Calculated properties

PBEsol predicts that the W adatom on WSi2(101) (C11b, Si termination) (most stable termination, unreconstructed) (remark: not checked against measurements; this ideal face wouldn't be stable in equilibrium; may not be converged with the cell's size) has an E_f,eff (300 °C, stoichiometric bulk reference) of 2.23 eV.